Simulation summary

Compound, Space group, System, Theory, Result
IrO2, P42/mnm, "+2% uniaxial strain along [110], other dimensions held", LDA, density of electronic states g(E) within roughly 0.2 eV on either side of the Fermi level 0.484 states/eV per atom; strain energy 6.722 meV/atom; stress along the uniaxial loading direction (positive for tension) 10.56 GPa
ZrTiSi, "P6̄2m, no. 189", -, HISS, density of electronic states g(E) within roughly 0.2 eV on either side of the Fermi level 0.382 states/eV per atom
WTiPd4, P4/mmm, -, LDA, density of electronic states g(E) within roughly 0.2 eV on either side of the Fermi level 0.829 states/eV per atom
RhPtAl₂, "Fm3̄m, no. 225", -, mBEEF, density of electronic states g(E) within roughly 0.2 eV on either side of the Fermi level 0.619 states/eV per atom; average Fermi velocity 4.962 10⁵ m/s; E − E(I4/mmm) 31.68 meV/atom
Ti₃SSe₃Te₂, "P3m1, no. 156", -, r2SCAN+D3(BJ), density of electronic states g(E) within roughly 0.2 eV on either side of the Fermi level 0.331 states/eV per atom
ZrV2Mo3, Cmmm, on the lattice of TiV2Mo3, PBEsol, density of electronic states g(E) within roughly 0.2 eV on either side of the Fermi level 0.929 states/eV per atom; direction-averaged ωp 7.447 eV; orientationally averaged ρλ figure of merit 5.662 10⁻¹⁶ Ω m²
PtCuAl6, P4/mmm, -, HISS+SOC, density of electronic states g(E) within roughly 0.2 eV on either side of the Fermi level 0.311 states/eV per atom
Hf₃Te₅Se, "R3, no. 146", -, r2SCAN+rVV10, density of electronic states g(E) within roughly 0.2 eV on either side of the Fermi level 0.105 states/eV per atom; Voigt–Reuss–Hill shear modulus 20.75 GPa; Hill-averaged Young's modulus 49.84 GPa; C11 88.17 GPa; C12 16.78 GPa; C13 8.71 GPa
Hf3Co2In3, P-62m, -, r²SCAN, density of electronic states g(E) within roughly 0.2 eV on either side of the Fermi level 0.460 states/eV per atom
BaZnGa₂Al, "I4̄m2, no. 119", -, LDA, density of electronic states g(E) within roughly 0.2 eV on either side of the Fermi level 0.315 states/eV per atom
Y₃Al₄Ge₂, "P6̄2m, no. 189", -, SCAN+rVV10, density of electronic states g(E) within roughly 0.2 eV on either side of the Fermi level 0.413 states/eV per atom
SnPbGe2Te6, P312, -1% biaxial strain in the (0001) plane, HSE06, density of electronic states g(E) within roughly 0.2 eV on either side of the Fermi level 0.203 states/eV per atom